DFT results

NiFeSi₂ (space group P2₁) / r2SCAN meta-GGA / average volume per atom: 10.8 Å³/atom
FeCa₂SbO₆ (space group R3) / r2SCAN+U / theoretical minimum direct band gap: 2.70 eV
FeCoNiO₄ (space group P4₁22) / r2SCAN+U / theoretical minimum direct band gap: 0.51 eV
TiFeCo2 (space group Fm-3m) / DFT (PBE) / average volume per atom: 12.3 Å³/atom
CsLa2I5 (space group I4/mcm), compare: mixture / RPBE / GGA-RPBE atomic volume: 47.39 Å³/atom / ΔEf (RPBE): -1.378 eV atom⁻¹
BeRbAs (space group C2/m) / r2SCAN+rVV10 / compression modulus: 28 GPa
AlSbO3 (space group R-3) / rev-vdW-DF2 / theoretical electronic band gap of an unsupported layer: 3.80 eV
Na4P2S7 (space group Fmm2) / HSE06 hybrid DFT / theoretical VBM–CBM gap: 3.30 eV